Calculated properties

compound  symmetry  method  calculated smallest direct gap [eV]
K2BiSbTe4  C2/m, No. 12  PBE0  2.502